compound	symmetry	case	functional	surface formation energy [J/m²]
ordered In₀.₇₅Ga₀.₂₅P	P4̄3m	(100)-oriented surface	r2SCAN+rVV10	0.69